DFT results

Calculations on the hydrogen-hafnium pair (H_i–Hf_Al) in α-Al2O3 [R-3c, no. 167] with PBE0 yield an Eb for Hf_Al (q = +1) + H_i (q = +1) → (Hf_Al-H_i) (q = +2) (energy cost of separating the pair) of -0.27 eV, an Eb for Hf_Al (q = +1) + H_i (q = -1) → (Hf_Al-H_i) (q = 0) (energy cost of separating the pair) of 2.15 eV, an Eb for Hf_Al (q = 0) + H_i (q = -1) → (Hf_Al-H_i) (q = -1) (energy cost of separating the pair) of 1.38 eV and an Eb for Hf_Al (q = -1) + H_i (q = -1) → (Hf_Al-H_i) (q = -2) (energy cost of separating the pair) of 0.87 eV.

Calculations on As vacancy in PbAs2O6 [P-31m] with r2SCAN with HSE06 band edges yield a (1+/0) CTL above the VBM of 0.18 eV, a (1+/0) CTL below the CBM of 3.67 eV, a (0/1−) CTL above the VBM of 0.86 eV, a (0/1−) CTL below the CBM of 3.00 eV, a (1−/2−) CTL above the VBM of 1.41 eV and a (1−/2−) CTL below the CBM of 2.45 eV.